Q: What does r2SCAN+rVV10 give for AgScP2S6 [P-31c]?
A: The computed layer band gap is 2.26 eV and the computed layer least direct gap is 2.26 eV.